GeC (germanium carbide) (R3m, rhombohedral), point defect V$_\text{C}^{×}$ (site 5 of 5), 30-atom simulation cell, Ge-rich chemical potentials / MACE-MPA-0 (machine-learned potential) / ΔE$_{f}$ 2.09 eV